Calculated properties

compound	symmetry	functional	theoretical excess of the least direct gap over the band gap in GLLB-SC [eV]
CdNa6Cl8	Fm-3m, #225	GLLB-SC	0.00
CaZnAsO5H	P2_12_12_1, #19	GLLB-SC	0.00